Calculated properties

Formula, Symmetry, System, Method, Remark, Seebeck coefficient α for a doping density of 1e+18/cm³ at 900 K [uV/K], Seebeck coefficient α for a doping density of 1e+19/cm³ at 900 K [uV/K], Seebeck coefficient α for a doping density of 1e+20/cm³ at 900 K [uV/K], Seebeck coefficient α for a doping density of 1e+21/cm³ at 900 K [uV/K]
Rb₃MgH₅, I4/mcm, conduction electrons, HSE06 + SOC, -, -717, -519, -322, -140
Ba₂CaO₃, P3̄m1, valence-band holes, HSE06 + SOC, -, 876, 677, 479, 283
CaZnAsF, P4/nmm, conduction electrons, r2SCAN + SOC, -, -547, -352, -183, -92
beta-potassium silanide, Pnma, valence-band holes, r2SCAN + SOC, -, 750, 552, 353, 153
TlTbS2, R-3m, electrons, r2SCAN + SOC, -, -784, -586, -389, -202
La₄N₂Te₂S, C2/m, valence-band holes, r2SCAN + SOC, "The undoped crystal's own electrons and holes change the coefficient by 10 μV/K or more up to 10¹⁹ per cm³ at 900 K, and the second set's often at heavier doping and lower temperature too. Those values hang on the gap, and on giving electrons and holes the same relaxation time. r2SCAN usually makes a gap too narrow. HSE06 gives these bands a gap of 1.10 eV", 194, 431, 262, 108
dipotassium molybdate, C2/m, conduction electrons, HSE06 + SOC, -, -782, -584, -386, -193
Cu₂ZrTeSeS, C2/m, conduction electrons, HSE06 + SOC, -, 1, -400, -237, -74
GeSiS₄, I4̄, valence-band holes, HSE06 + SOC, -, 832, 633, 435, 240
KLiBeF₄, P6₃, valence-band holes, HSE06 + SOC, "The holes are so heavy that they may hop rather than move in bands, which the calculation assumes", 892, 694, 495, 296
Ba8ZrTi7O24, I4mm, electrons, HSE06 + SOC, -, -625, -427, -231, -81
Ca₆Te₅Se, C2/m, conduction electrons, r2SCAN + SOC, -, -630, -432, -238, -81
RbLi₂(BH₄)₃, P6₂22, valence-band holes, r2SCAN + SOC, -, 787, 589, 392, 210
Lu3ScO6, R-3, electrons, r2SCAN + SOC, -, -547, -350, -166, -45
La4Ti3O12, R-3, electrons, HSE06 + SOC, -, -845, -647, -448, -249
half-Heusler ScPdBi, F-43m, holes, r2SCAN + SOC, "The undoped crystal's own electrons and holes change the coefficient by 10 μV/K or more up to 10¹⁹ per cm³ at 300 K, up to 10²⁰ at 600 K and up to 10²⁰ at 900 K, and the second set's often at heavier doping and lower temperature too. Those values hang on the gap, and on giving electrons and holes the same relaxation time. HSE06 gives these bands a gap of 0.24 eV", 8, 22, 115, 78
Ba₃ScTe₅, P6₃/mcm, conduction electrons, r2SCAN + SOC, "The undoped crystal's own electrons and holes change the coefficient by 10 μV/K or more up to 10²¹ per cm³ at 300 K, up to 10²¹ at 600 K and up to 10²¹ at 900 K, and the second set's often at heavier doping and lower temperature too. Those values, of which some even have their sign reversed, hang on the overlap, and on giving electrons and holes the same relaxation time. r2SCAN can close a real gap. HSE06 gives these bands no gap", 3, 4, 5, 25
Ca₂AsPO₇, Cm, conduction electrons, r2SCAN + SOC, -, -568, -371, -184, -52
SrTa₂V₂O₁₁, Cm, valence-band holes, r2SCAN + SOC, -, 823, 625, 427, 235
BiIrS, P2₁3, conduction electrons, r2SCAN + SOC, "The undoped crystal's own electrons and holes change the coefficient by 10 μV/K or more up to 10¹⁸ per cm³ at 600 K and up to 10¹⁹ at 900 K, and the second set's often at heavier doping and lower temperature too. Those values hang on the gap, and on giving electrons and holes the same relaxation time. r2SCAN usually makes a gap too narrow. HSE06 gives these bands a gap of 1.20 eV", -40, -469, -358, -182
Zr₂FePdSb₂, I4̄2d, conduction electrons, r2SCAN + SOC, "The undoped crystal's own electrons and holes change the coefficient by 10 μV/K or more up to 10¹⁸ per cm³ at 600 K and up to 10¹⁹ at 900 K, and the second set's often at heavier doping and lower temperature too. Those values hang on the gap, and on giving electrons and holes the same relaxation time. HSE06 gives these bands a gap of 1.12 eV", -189, -456, -328, -159
Ba₃P₁₄, P2₁/c, conduction electrons, HSE06 + SOC, -, -720, -522, -325, -138
MgSnAsP, Cc, valence-band holes, r2SCAN + SOC, -, 691, 494, 304, 142
Cs₂PdC₂, P3̄m1, valence-band holes, HSE06 + SOC, -, 788, 590, 391, 194
NbSiAs, P4/nmm, conduction electrons, HSE06 + SOC, -, -16, -16, -19, -37
Ba₄BiAsO, I4mm, valence-band holes, r2SCAN + SOC, "The undoped crystal's own electrons and holes change the coefficient by 10 μV/K or more up to 10¹⁸ per cm³ at 600 K and up to 10¹⁹ at 900 K, and the second set's often at heavier doping and lower temperature too. Those values hang on the gap, and on giving electrons and holes the same relaxation time. r2SCAN usually makes a gap too narrow. HSE06 gives these bands a gap of 0.70 eV", 118, 318, 162, 71
CdC₂O₂N₂H₆I₂, P1̄, conduction electrons, HSE06 + SOC, -, -724, -526, -328, -135
Sr₆ScGa(BO₃)₆, R3̄, conduction electrons, r2SCAN + SOC, "The electrons are so heavy that they may hop rather than move in bands, which the calculation assumes", -837, -640, -442, -242
La₄Zr₃O₁₂, P1̄, valence-band holes, r2SCAN + SOC, "The holes are so heavy that they may hop rather than move in bands, which the calculation assumes", 850, 651, 453, 255
sodium zinc orthosilicate, Pc, valence-band holes, HSE06 + SOC, "The holes are so heavy that they may hop rather than move in bands, which the calculation assumes", 859, 661, 462, 265
ZnInAlTe₃Se, P1, valence-band holes, HSE06 + SOC, -, 628, 432, 254, 120
CaMg2Bi2, P-3m1, electrons, HSE06 + SOC, -, -194, -420, -263, -101